Simulation summary

crystal	symmetry	system	theory	remark	result
wurtzite AlN	-	nearest-neighbor Ga_Al–Hᵢ pair, charge 0, spin 1/2, about Cs symmetry, nucleus: N with 4 Al at 1.88 to 1.90 Å, 2.32 Å from the atom with the most spin	DD-PBE0 on HSE06 geometries	this charge is never the stable one	¹⁴N isotropic hyperfine coupling constant 8.57 MHz; nitrogen-14 anisotropic hyperfine parameter (A∥ − a)/2 3.12 MHz; e²Qq/h (¹⁴N) -0.04 MHz; site spin magnetisation (Voronoi-cell integration) 0.056 electrons
c-BN	-	nearest-neighbor Mg_B–Hᵢ pair, charge -1, spin 1/2, about C3v symmetry, nucleus: N with 4 B at 1.56 to 1.59 Å, 3.14 Å from the atom with the most spin, mean of 3 alike	DD-PBE0 on HSE06 geometries	this charge is never the stable one	¹⁴N isotropic hyperfine coupling constant 6.70 MHz; nitrogen-14 anisotropic hyperfine parameter (A∥ − a)/2 0.21 MHz; site spin magnetisation (Voronoi-cell integration) 0.003 electrons
β-Si3N4	P63/m	Hf on Si's site next to Si on N's site, charge 0, spin 1/2, on the N site with 3 Si at a mean 1.74 Å, about C1 symmetry, nucleus: N with 3 Si at 1.71 to 1.72 Å, 3.87 Å from the atom with the most spin	PBEsol on HSE06 geometries	-	¹⁴N isotropic hyperfine coupling constant 12.1 MHz; nitrogen-14 anisotropic hyperfine parameter (A∥ − a)/2 1.16 MHz; e²Qq/h (¹⁴N) -2.01 MHz; site spin magnetisation (Voronoi-cell integration) 0.024 electrons
wurtzite GaN	-	nearest-neighbor S_N–v_Ga pair, charge +1, spin 3/2, about C3v symmetry, nucleus: N with 4 Ga at 1.94 to 1.96 Å, 2.98 Å from the atom with the most spin, mean of 6 alike	r²SCAN on HSE06 geometries	the ground state is unsure; in a test radical the isotropic part was over 25% off the all-electron value	¹⁴N isotropic hyperfine coupling constant 1.58 MHz; nitrogen-14 anisotropic hyperfine parameter (A∥ − a)/2 0.79 MHz
Si2N2O	Cmc21	N on O's site next to O on N's site, charge +1, spin 1/2, about C1 symmetry, nucleus: N with 3 Si at 1.72 Å, 2.68 Å from the atom with the most spin	DD-PBE0 on HSE06 geometries	-	¹⁴N isotropic hyperfine coupling constant 8.18 MHz; nitrogen-14 anisotropic hyperfine parameter (A∥ − a)/2 2.98 MHz; e²Qq/h (¹⁴N) -1.96 MHz; site spin magnetisation (Voronoi-cell integration) 0.051 electrons